DFT results

compound & system & functional & remark & result \\
\hline
gaseous Mo(NH2NH)Cp(CO)2 & - & ωB97X-D3(BJ) & - & dipole moment 3.92 D \\
reaction 31 Ni(tmeda)Cl2(g) + 6 Si2Cl6(g) + 49 H2(g) → Ni31Si12(s) + 31 tmeda(g) + 98 HCl(g) & tmeda: tetramethylethylenediamine & rev-vdW-DF2 & this method missed its lab check, putting depositions too far uphill & reaction energy (electronic) 25.35 eV; free energy change of the reaction at 200 °C, 1 bar of each gas -14.51 eV; free energy change of the reaction at 300 °C, 1 bar of each gas -22.14 eV; free energy change of the reaction at 400 °C, 1 bar of each gas -29.69 eV \\
H-terminated Si(100)-(2×1), one H per surface dimer atom & reaction Si-H* + HfCp2Cl2 → Si-Cl* + HfH(C5H5)2Cl (HfCp2Cl2 = dichlorobis(cyclopentadienyl)hafnium), surface cell area 1.18 nm², p = 10 Pa & transition-state theory on optB88-vdW//r2SCAN+rVV10 & r2SCAN+rVV10 missed its lab check on sticking probabilities & Arrhenius activation energy E$_{a}$ with the adsorbed state as initial state, T = 250 °C 1.27 eV; log10 of the rate constant from the adsorbed state in s⁻¹ at 250 °C -0.1; log10 of the reverse rate constant in s⁻¹ at 250 °C 7.2; log10 of the reactive sticking coefficient at 250 °C -11.6 \\
Ag in place of one Ni atom 4.0 Å below the Ni/Si-terminated NiSi(111) surface & axes b < a < c & rev-vdW-DF2 & this method missed its lab check on pure metals & Ag_Ni defect formation energy (μ_Ag from solid Ag, μ_Ni from ferromagnetic bulk Ni) 2.30 eV \\
adsorbed O$_{2}$ on Si/Ti-terminated Ti$_{5}$Si$_{3}$(0001) & - & optB88-vdW//rev-vdW-DF2 & the same calculation in rev-vdW-DF2 missed its lab check; the program warned about an electronic state; some starts fell apart, so it may be short-lived & energy of adsorption (negative = exothermic) -2.51 eV; formation energy ΔE$_{f}$ with respect to gaseous H$_{2}$O and H$_{2}$ 2.26 eV \\
the gas-phase dissociation MeCp⁺ → C5H4⁺ (SMILES [C]1C=CC=C1) + CH3 & parent molecule: methylcyclopentadienyl radical & ωB97M-V//ωB97X-D3(BJ) & not checked against measurements; a ground state's spin is unsure & 0 K dissociation energy 5.10 eV \\
bare (110) face of RuAl & surface Ru atom (bonded to 6 Al and 4 Ru, and to O and C of the adsorbate; 0.1 Å above the adsorbate-free surface's top heavy atom; one of 3 alike) beside intact adsorbed tricarbonyl(1,3-cyclohexadiene)ruthenium, surface concentration Γ = 1.00 nm⁻² & r2SCAN on r2SCAN+rVV10 geometries & - & net Bader charge of the ruthenium atom in the ground state -1.40 e; Q$_{Bader}$ of Ru (final state, incl. core-hole charge) -1.30 e; range of initial-state Ru 3d5/2 core-level shifts among like atoms (max − min) 0.06 eV \\
regular network Al-O bond near the interface of a-InGa$_{3}$Zn$_{2}$O$_{8}$ with an a-Al$_{2}$O$_{3}$ overlayer & 0.8 Å into the amorphous Al2O3 from interface 2, total charge 0, reaction: Al-O + H2 → Al-H + H-O & RPBE + transition-state theory with a kT/h prefactor & one path at one site in one model; not checked against measurements & log10(k$_{f}$/s⁻¹) with zero-point energy correction at 125 °C 10.2; log10(k$_{f}$/s⁻¹) with zero-point energy correction at 400 °C 11.5 \\